SnPbGe2Te6 (P312); LAK (remark: doubtful: it includes the strain energy of another functional's geometry); E_mix (ref. SnGeTe₃ and PbGeTe₃, both P-31m): -38.55 meV/atom